First-principles data

Crystal  Space group  System  Theory  Remark  Result
gas-phase reaction [Nb(OEt)5]2 → 2 Nb(OEt)5  -  -  r2SCAN-D4//PBE0-D3(BJ)  not checked against measurements  dissociation enthalpy at 298 K 135.5 kJ/mol
Rh  Fm-3m  C migration by the interstitial mechanism  r2SCAN+rVV10 on rescaled r2SCAN geometries  the same calculation in r2SCAN missed its lab check on diffusivities  migration barrier for diffusion in three dimensions (without zero-point energy) 1.68 eV; migration barrier for diffusion in three dimensions (with zero-point energy from r2SCAN) 1.67 eV
aqueous-phase Si–N bond breaking by HF in silicon nitride modeled by the Si(OH)F2-NHSiH3 cluster  -  3 extra explicit H2O, [etchant] = 1 M, associative pathway  LC-ωPBE-D3(BJ)/SMD//B3LYP-D4  this method missed its lab check; ωB97M-V's Si-N barriers are far below those from measured etch rates  Gibbs energy barrier at 25 °C (largest rise from the reactants or any minimum reached first) 36.7 kJ/mol; log10 of the Eyring rate per bond in s⁻¹ (25 °C, 1 mol/L of etchant) 6.4
antiparallel bilayer of HfS2 on H-MoTe2 midway between AbA BaC and AbA CbA stacking  -  stacking listed bottom to top, anions in uppercase, layers strained to a common in-plane lattice constant  rev-vdW-DF2 in Quantum ESPRESSO on VASP's geometries  not checked against measurements; rough, as the gap is nearly or fully closed; sensitive to the choice of valence shells  energy relative to AbA BaC stacking 7.78 meV per unit cell
Os  P6_3/mmc, hexagonal  freestanding 1.78 nm (11-20) film, 13 ML thick  RPBE on rescaled r2SCAN geometries  the relaxation wasn't fully converged; functionals differ widely on its moments  density of states at the Fermi level 1.00 states/(eV atom)
OH-terminated amorphous Ta2O5 (4.7 OH nm⁻²)  -  bis(ethylcyclopentadienyl)ruthenium adsorbed on a full inhibitor layer of butylphosphonic acid (bound by BuPO3H2 + OH* → PC4H10O3* + H2O; 4.7 per nm²), less one molecule per cell,, simulation cell cross-section 1.27 nm²  transition-state theory on optB88-vdW//r2SCAN+rVV10  not checked against measurements; one patch of a glass that a learned potential made; the reference layer relaxed to a lower form; the slab has a lower form; with estimated vibrations  Arrhenius activation energy of molecular desorption (250 °C) 0.90 eV; log10 of the rate constant of molecular desorption in s⁻¹ (150 °C) 7.5; log10 of the rate constant of molecular desorption in s⁻¹ (250 °C) 9.6; log10 of the rate constant of molecular desorption in s⁻¹ (350 °C) 10.9
an isolated pair of neutral Cu and Cs atoms  -  lowest electronic state found, relative to the separate atoms  scalar-relativistic PBE0  not checked against measurements; the basis may hold a barely bound electron too tightly  interaction energy (0.4 Å apart) 4514.5 eV
amorphous WO3 surface bearing 4.1 OH groups per square nanometer, a model of the native oxide on W metal  -  reaction H2 → H* + H*, simulation cell cross-section 1.46 nm²  HSE06-D3(BJ)//r2SCAN+rVV10  not checked against measurements; one patch of a glass that a learned potential made  reaction energy (from the separated reactants to the adsorbed products) 0.90 eV
OH-terminated amorphous HfO2 (6.7 OH nm⁻²)  -  reaction [C6H5S]* + HfCp(NMe2)3 → NMe2* + [C6H5S]Hf(C5H5)(NMe2)2 (HfCp(NMe2)3 = (cyclopentadienyl)tris(dimethylamido)hafnium) at a full inhibitor layer of benzenethiol (bound by PhSH + OH* → C6H5S* + H2O; 4.2 per nm²), simulation cell cross-section 1.19 nm²  r2SCAN+rVV10  not checked against measurements; one patch of a glass that a learned potential made  reaction energy (from the separated reactants to the adsorbed products) -0.70 eV; reaction energy (from the separated reactants to the separated products) 0.09 eV
bare TiN(100)  -  reaction Ru(dmbd)(CO)3 → Ru(dmbd)(CO)2* + CO* (Ru(dmbd)(CO)3 = tricarbonyl(2,3-dimethylbutadiene)ruthenium) at a full inhibitor layer of ethanol (bound by EtOH → C2H5O* + ½ H2; 6.7 per nm²), 1.78 nm² cell  optB88-vdW//r2SCAN+rVV10  not checked against measurements; an unconfirmed saddle  transition-state energy (relative to the separated reactants) 1.40 eV; activation barrier (from the adsorbed state) 1.98 eV; shift of the transition-state energy by the inhibitor (inhibited less uninhibited surface, each at its best site) 2.24 eV
slab of Si0.5Ge0.5(100) with OH and H bonded to the Si and Ge atoms of each dimer, respectively, on alternating sides of the row  -  etch step (*Ge)(*GeH)(*Si)Si(OH) + HBr(g) → (*Ge)(*GeH)SiBr(OH) + *SiH (HBr breaking the Si-Si back bond), attack on the 2.36 Å bond of Si, initial distances to O, Si, Ge and Ge of 1.66, 2.36, 2.40 and 2.47 Å respectively, 1.22 nm² slab cell  transition-state theory on HSE06-D3(BJ)//r2SCAN+rVV10  r2SCAN+rVV10 missed its lab check on barriers; a lower path may exist; one random arrangement of the alloy; other bonds change too  log10 of the rate of crossing the barrier in s⁻¹ (from the gas at 1 Torr, per free site, 25 °C) -11.0; log10 of the rate of crossing the barrier in s⁻¹ (from the gas at 1 Torr, per free site, 250 °C) -5.2; log10 of the rate of crossing the barrier in s⁻¹ (from the gas at 1 Torr, per free site, 600 °C) -2.1; log10 of the rate constant of crossing the barrier in s⁻¹ (from the adsorbed state, 25 °C) -8.4; log10 of the rate constant of crossing the barrier in s⁻¹ (from the adsorbed state, 250 °C) 0.8; log10 of the rate constant of crossing the barrier in s⁻¹ (from the adsorbed state, 600 °C) 5.7
dissociation of SiHN(C(CH3)(NCH3))(CH3)* into Me-amd* and SiH* on Si-terminated CoSi2(111)  -  Me-amd: N,N'-dimethylacetamidinate  r2SCAN+rVV10//rev-vdW-DF2  the same calculation in rev-vdW-DF2 missed its lab check  activation barrier from the adsorbed reactant 1.08 eV
TaC  Fm-3m, cubic  B at a vacancy trap on the Ta sublattice, B coordinated by 3 C  r2SCAN  -  vibrational energy ħω of B in the fixed host (lowest of three modes) 65 meV; vibrational energy ħω of B in the fixed host (middle of three modes) 82 meV; vibrational energy ħω of B in the fixed host (highest of three modes) 82 meV
isolated slab with 8 metal-atom layers built from bulk ferroelectric Pca21 Hf0.5Zr0.5O2 in the (101) orientation  -  polar axis: c, cation order: alternating Hf/Zr planes, biaxial strain: +3%, adsorbates: none  one-shot HSE06 on r2SCAN+rVV10 orbitals and geometries  not checked against measurements  energy of the equally strained crystal that it was cut from relative to the bulk monoclinic (P21/c) phase without strain 127.4 meV per cation
amorphous InGaZnO4 of low density (4.75 g/cm³)  -  Ga atom (neighbours O at 1.80, 1.86 and 1.97 Å; H at 1.56 Å; nearest metal Zn at 2.78 Å; 1.56 Å from the defect) at interstitial H (charge -1; as H on metal; nearest metals Ga at 1.6 Å, Zn at 2.4 Å, Ga at 3.3 Å, Zn at 3.4 Å and Zn at 3.5 Å)  r2SCAN  such values missed their lab check; a learned potential made the glass; usually not the lowest form at this charge  quadrupole coupling C_Q of ⁷¹Ga 28.6 MHz; field-gradient asymmetry η 0.54
wurtzite-type GaN doped with zinc on 4.17% of the cation sites and oxygen on 4.17% of the anion sites  -  cell and ions relaxed to zero stress, single Ga46Zn2N46O2 SQS cell  r2SCAN  not checked against measurements  longitudinal sound speed along c at open circuit 8.04 km/s
hydrogen interstitial (H_i) in a-In-Ga-Zn-O with In:Ga:Zn = 2:3:1  -  Δμ = 0 relative to ½H2, E_F = CBM, sample 1 with 174 atoms  HISS  a learned potential made the glass; not checked against measurements; includes a lasting rearrangement of the glass  formation energy at the most stable site (charge -1, as a hydroxyl beside two trapped electrons) 0.13 eV
CF adsorbed on the α-quartz SiO2 (0001) surface (9.7 geminal silanols nm⁻²)  -  0.70 intact molecules per nm²  HSE06-D3//r2SCAN+rVV10  the same calculation in r2SCAN+rVV10 missed its lab check; at best metastable, as a reacted form is lower in r2SCAN+rVV10  adsorption energy (negative if bound) -0.36 eV
pristine Ru(0001)  -  reaction C6H15O3Si* + H2 → Si(nPr)(OMe)3 + H* at a full inhibitor layer of trimethoxy(propyl)silane (bound by Si(nPr)(OMe)3 → SiC6H15O3* + ½ H2; 1.9 per nm²), surface cell area 1.57 nm², p = 10 Pa  transition-state theory on optB88-vdW//r2SCAN+rVV10  r2SCAN+rVV10 missed its lab check on layers' densities and losses; the reference surface relaxed to a lower form  Arrhenius activation energy of desorption of the gaseous product (250 °C) 1.19 eV; log10 of the rate constant of desorption of the gaseous product in s⁻¹ (250 °C) 8.3
pristine Mo(110)  -  reaction InMe3 → InMe2* + Me* (InMe3 = trimethylindium) at a full inhibitor layer of butanethiol (bound by BuSH → C4H9S* + ½ H2; 5.9 per nm²), less one molecule per cell,, simulation cell cross-section 1.54 nm²  rev-vdW-DF2//r2SCAN+rVV10  not checked against measurements; the inhibitors move aside, over an unknown barrier; the top may be a constrained point on the way into the layer  transition-state energy (relative to the separated reactants) 0.39 eV
a free-standing (100) film of 6 cation layers cut from θ (C2/m) Al2O3  -  indexed on a 11.8 × 2.9 × 5.6 Å cell, 2×1 cell, with 2 H2O taken up on each face per 33 Å² cell  r2SCAN on r2SCAN+rVV10 geometries  the same calculation in r2SCAN+rVV10 missed its lab check  surface energy (mean of both faces, relative to the crystal and free H2O at 0 K) 0.0 J/m²; energy change from the bare film (per H2O taken up, negative if favorable) -0.764 eV
an isolated pair of neutral Sc and Ag atoms  -  lowest electronic state found, head-on collision, by centre-of-mass energy  scalar-relativistic Hartree-Fock  not checked against measurements  distance of closest approach (at 1 eV) 2.234 Å; distance of closest approach (at 3 eV) 1.991 Å; distance of closest approach (at 10 eV) 1.658 Å; distance of closest approach (at 30 eV) 1.363 Å; distance of closest approach (at 100 eV) 1.059 Å; distance of closest approach (at 300 eV) 0.817 Å
gas-phase abstraction Ru(EtCp)(dmpd) + H → Ru(CH3C(CH2)CHC(CH2)CH2)(EtCp) + H2  -  dmpd: 2,4-dimethylpentadienyl  ωB97M-V//ωB97X-D3(BJ)  this method missed its lab check on transition metals' reaction enthalpies  reaction enthalpy at 298 K -34.7 kJ/mol; Gibbs energy of reaction at 100 °C and 1 bar -44.0 kJ/mol; Gibbs energy of reaction at 200 °C and 1 bar -46.1 kJ/mol; Gibbs energy of reaction at 300 °C and 1 bar -48.2 kJ/mol; Gibbs energy of reaction at 400 °C and 1 bar -50.2 kJ/mol
AlPt  P2_13, cubic  chemical (antisite) disorder, chemical long-range order 0.75 on a scale from 0 for random to 1 for ordered, stationary atoms, mean over directions  LDA + Kubo-Greenwood on PBEsol geometries  not checked against measurements; the host has few or slow carriers, so it may be off severalfold; spin-orbit coupling, which is left out, would probably raise it  residual resistivity 146 μΩ cm